DFT results

## intermetallic MnFeCoGa (Pmm2), 2 + 2 superlattice
DFT (r2SCAN) results
remark: doubtful: the cell may not be fully relaxed
volume per atom: 12.3 Å³ per atom